At the rev-vdW-DF2 level, O3 adsorbed on bare NiSi(010), in the setting Pnma, whose b is the shortest axis (coverage 0.89 per nm², intact) (remark: may include a relaxation of the slab itself; the thin slab distorts; the surface is metastable, as it has a lower form; at best metastable, as a reacted form is lower in r2SCAN+rVV10) shows a length of the shortest adsorbate-to-surface O-Si bond of 1.71 angstrom.